PdHBr4 [C2/c]; r2SCAN+rVV10; density of states at the Fermi level 0.28 per eV per atom